Crystal & Symmetry & Case & Functional & Atomic volume [Å³ per atom] \\
\hline
Hf4ZnSi & I422 & -1% uniaxial strain along [110] & PET-OMAD-S (machine-learned potential) & 18.5 \\